Compound & Symmetry & Theory & Result \\
\hline
LiAgBeGeS₄ & Pc, No. 7 & DFT-HSE06 & computed lowest direct bandgap 3.26 eV; bandgap calculated with spin–orbit coupling (SOC) 3.16 eV; ρ$_{calc}$ 3.50 g/cm3; decomposition energy ΔE$_d$ (compound minus competing phases) 5 meV/atom \\
La₃CuSnSe₃ & Cc & DFT-HSE06 & computed lowest direct bandgap 0.68 eV; bandgap calculated with spin–orbit coupling (SOC) 0.61 eV \\
(NH$_4$)$_2$C$_2$O$_4$·H$_2$O & Pba2 & DFT-HSE06 & computed lowest direct bandgap 4.99 eV \\
Be$_2$GaPN$_4$ & I$\bar{4}$2m & DFT-HSE06 & computed lowest direct bandgap 4.73 eV \\